DFT results

Compound & Space group & Method & Result \\
\hline
La$_{2}$Rh$_{2}$Ga & #15 & r2SCAN meta-GGA & elastic constant C$_{46}$ 6.9 GPa \\
Ga2TeSe2 & Cc & r²SCAN+rVV10 & elastic constant C$_{11}$ 48.6 GPa; elastic constant C$_{12}$ 26.6 GPa; elastic constant C$_{13}$ 9.0 GPa; elastic constant C$_{22}$ 77.2 GPa; elastic constant C$_{23}$ 14.0 GPa; elastic constant C$_{33}$ 93.2 GPa \\